DFT results

LDA + Landauer transport predicts that Ru solute at the Σ17(410)[001] STGB in fcc Cu (Cu-site substitution, solute areal density 3.79 nm⁻²) (remark: the same calculation in r2SCAN missed its lab check on pure metals' clean boundaries; what a magnetic solute adds depends strongly on the functional; the functionals differ on the solute's moment; may not be converged; its magnetic state is unsure) has an excess specific resistance relative to the clean boundary of 0.408 fΩ m², an area-specific resistance of 0.533 fΩ m², a 1 − T̄ (T̄ = mean electron transmission probability) of 37.8 % and a Landauer conductance per unit area of 0.7087 ×10¹⁵ S/m².
r2SCAN on HSE06 geometries predicts that a defect pair of Ge substituting for Al and a vacant Al site in AlN (charge +1, spin 3/2, about Cs symmetry, nucleus: Al with 4 N at 1.87 to 1.90 Å, 4.61 Å from the atom with the most spin) (remark: the isotropic part lacks core polarization) has a ²⁷Al Fermi contact coupling A_iso of -9.52 MHz and a ²⁷Al dipolar hyperfine coupling b (A∥ = a_iso + 2b) of 0.24 MHz.
r2SCAN meta-GGA gives an O atom (bonded to 2 In and 2 Zn; 2.93 Å from the defect) at an O vacancy holding two H (charge 0; as two H on metals; the missing O was bonded to 1 In and 3 Zn; nearest metals In at 2.0 Å, Zn at 2.1 Å, Zn at 2.1 Å, Zn at 2.3 Å and In at 3.3 Å) in amorphous In-Zn-O with In:Zn = 1:3 (remark: not checked against measurements; a learned potential made the glass; with the core hole its sign may differ) an O 1s binding energy shift in the initial-state approximation, relative to the O mean in the pristine film of 0.45 eV and an initial-state ΔBE(O 1s) vs. the same atom without the defect of -0.08 eV.
HSE06 on r2SCAN geometries gives an O atom (bonded to 3 Ga; 2.66 Å from the defect) at an O vacancy with two H 4.0 and 5.8 Å away (charge +2; as one H on metal and a hydroxyl; the missing O was bonded to 3 Ga; the metals nearest to the vacant site are Ga at 2.1 Å, Ga at 2.2 Å, Ga at 2.6 Å, Ga at 2.8 Å and Ga at 3.0 Å) in amorphous In-Ga oxide (In:Ga = 1:5) (remark: such values missed their lab check; a learned potential made the glass; includes a lasting rearrangement of the glass) a ¹⁷O C_Q of 5.91 MHz.
HSE06 on r2SCAN+rVV10 geometries gives cubic rocksalt (B1) AlN with magnesium and tungsten substituting 37.5% and 12.5% of the cations, respectively (fully relaxed Al24Mg18W6N48 supercell, one special quasi-random structure) (remark: this method missed its lab check) a calculated E_gap (counting any defect levels) of 1.78 eV.
LDA on PBEsol geometries gives antisite mixing between the sublattices of OsAl [Pm-3m] (long-range order parameter S = 0.75 (S = 1 fully ordered, S = 0 fully random), ferromagnetic starting moments) (remark: relaxed without spin) a density of states at the Fermi level of 0.56 states/(eV atom) and a ΔE per atom with respect to the ideal crystal of 0.114 eV/atom.
r2SCAN+rVV10 predicts that the reaction N-H* + WF6 → N-WF5* + HF (first ligand exchange) on β-Si3N4(10-10) terminated with 4.5 NH2 and 4.5 NH groups per nm² (1.32 nm² supercell) (remark: other bonds change too) has a calculated thin-slab band gap including surface states at the transition state of 1.86 eV and a calculated HOMO–LUMO gap of the thin slab after reaction (including surface states, any gaseous by-product removed) of 2.09 eV.
HSE06 on r2SCAN geometries predicts that an In atom (bonded to 6 O at 2.06 to 2.28 Å) in amorphous In2O3 (defect-free, quenched sample 7) (remark: such values missed their lab check, which had only other elements; a learned potential made the glass) has a C_Q(¹¹⁵In) of -183 MHz.
TASK on r2SCAN geometries predicts that α-Ga2O3 (R-3c) containing 1.3×10²¹ cm⁻³ substitutional Sn on Ga sites (3.12% site fraction) (periodic charge-neutral doping, pristine r2SCAN lattice constants, SOC not included) (remark: not checked against measurements) has a cell volume times rms matrix element of the dopant potential between conduction states separated by 0.70 Å⁻¹ and lying 1.31 eV from the band edge of 110 eV Å³.
r2SCAN meta-GGA predicts that Sc on Zn's site in ZnTe [F-43m] (net spin 0 μB at charge +1 and 1 μB at charge 0) (remark: such values missed their lab check) has a Franck–Condon relaxation energy in charge state +1 after a vertical transition from charge state 0 of 0.14 eV, a S (q = +1, from the q = 0 geometry) of 8.2, an accepting-mode phonon energy ħΩ for charge state +1, along the +1/0 configuration coordinate of 16 meV, a Franck–Condon relaxation energy in charge state 0 after a vertical transition from charge state +1 of 0.14 eV, a S (q = 0, from the q = +1 geometry) of 8.0 and an accepting-mode phonon energy ħΩ for charge state 0, along the +1/0 configuration coordinate of 16 meV.
r2SCAN+rVV10 predicts that an individual Au adatom at the Ir(111) B-step with triangular microfacets (remark: this method missed its lab check on metal adatoms; the program warned about an electronic state) has an atomic adsorption energy at the ascending step edge, relative to the free atom (negative if bound) of -4.118 eV.
r2SCAN+rVV10 predicts that a surface Ti atom (bonded to 5 O, and to S of the adsorbate; 2.6 Å below the adsorbate-free surface's top heavy atom) beside intact adsorbed EtSH on chlorinated rutile TiO2(110), with 2.6 terminal Cl and 2.6 bridging Cl per nm² (θ = 0.87 nm⁻²) has a shortest Ti-O bond distance of 1.90 Å, a longest Ti–O bond of 2.00 Å and a d(Ti–S_ads) of 2.66 Å.
r2SCAN+rVV10 predicts that Cr_1 on Al(111) has a shortest distance to an Al atom at the most stable adsorption site of 2.64 Å, a height h at the preferred adsorption site, above the top atom of the clean surface of 2.03 Å, an abs(ms) of the adatom from Hirshfeld partitioning, lowest-energy adsorption site of 4.60 μ_B and a hcp−fcc hollow-site energy difference of -0.019 eV.
HSE06 on r2SCAN+rVV10 geometries predicts that ZrO2 with the antipolar Pbca structure (film constrained in plane to the (011) net of the polar phase, biaxially strained by +2%, in its own energetically favored orientation) (remark: not checked against measurements) has a highest occupied level relative to that of the polar Pca2_1 film, aligned at the anions of -0.08 eV and a CBM position referenced to the CBM of the polar Pca21 film, using anion alignment of -0.18 eV.
r2SCAN with half a core hole predicts that an O atom (neighbours Zn at 2.00 Å (which has 5 O), Zn at 2.01 Å (4 O), In at 2.03 Å (4 O), Zn at 2.08 Å (4 O)) in amorphous In-Zn-O with In:Zn = 1:5 (pristine structure from quench run 6, 1 eV line broadening, absolute energy scale set by the measured peak of ZnO) (remark: such values missed their lab check; a learned potential made the glass) has an onset energy of the oxygen K-edge NEXAFS spectrum at the 0.25 Mb level of 531.24 eV, a center of mass of the O K-edge XAS spectrum between 528 and 548 eV of 538.87 eV, an O K-edge XANES peak energy (peak 1 of 3) of 534.4 eV, an energy of the 2nd of 3 maxima in the oxygen K-edge X-ray absorption spectrum of 538.3 eV and an oxygen K-edge NEXAFS peak position (3rd peak out of 3) of 544.6 eV.
PW6B95-D3(BJ)//ωB97X-D3(BJ) predicts that the gas-phase reaction SiH2F2 + SiH4 ⟶ 2 SiH3F (remark: not checked against measurements) has an activation enthalpy at 298 K relative to the separated reactants on the singlet surface of 154.3 kJ mol⁻¹.